ditantalum carbide (Ta2C) (space group I4/mcm, tetragonal); optB88-vdW; calculated band gap 0.0 eV; vs observed: Ta2C (hexagonal L'3 type, P63/mmc): band gap 0 eV (a metal, no gap)
Ni2GeSi (space group P21/m), (010) surface, 3.4 Å film; r²SCAN (remark: doubtful); density of states within about 0.2 eV of the Fermi level 0.269 states/eV per atom
AgCoAl(110) slab (space group I4mm, tetragonal), film 12.2 angstroms in thickness; r²SCAN; work function 4.7 eV
nantokite (copper monochloride), (110) slab, film 5.6 angstroms in thickness; r2SCAN+D3(BJ); electron affinity 3.7 eV
Ge3Si3N8 (space group R-3m, rhombohedral); revPBE+D3(BJ); calculated widest gap near the Fermi level 1.648 eV; calculated gap between filled and empty levels 1.648 eV
GaAlO3(0001) slab (space group R-3, rhombohedral), film 13.4 angstroms in thickness; HSE06@PBE; ionization energy 7.9 eV
InLiO (space group P4/mmm, tetragonal), -1.5% biaxial strain in the (001) plane, indexed on the ordered cell; GGA-PBEsol; density of states within about 0.4 eV of the Fermi level 0.167 states/eV per atom
LiAgCl2 (space group P4/mmm); RPBE; mean electronic relative permittivity 3.990